Computed values

chalcopyrite copper gallium selenide, (110) facet, 4.0 Å slab by rev-vdW-DF2 => calculated band gap 1.76 eV; vs experimental value: bulk CuGaSe2 (I-42d): band gap 1.68 eV (bulk)
wurtzite gallium(III) nitride, neutral Ga vacancy defect (VGa), periodic cell with 36 atoms by DFT-PBE (remark: doubtful) => net spin moment of the cell 3 μB
CoPtNi (P4/nmm) by DFT-PBEsol (remark: doubtful) => net magnetic moment 0.89 μB/atom
SnGeS$_{2}$Se$_{2}$ (Pm), sheet, 2-layer by revPBE+D3(BJ) => calculated band gap 0.24 eV
TaNbAsP (Imm2), (010) facet, 6.8 Å slab by DFT-PBE => work function 4.73 eV
Si7C3 (Cm) by DFT-PBEsol => density of states within about 0.4 eV of the Fermi level 0.210 states/eV per atom
ZrO2, (001) film, about 14 Å thick, with Se for the outermost O by vdW-DF-cx => electron affinity 4.60 eV
InGa$_{2}$P$_{2}$As (Cm), (010) facet, 8.0 Å slab by DFT (LDA) => electron affinity 4.24 eV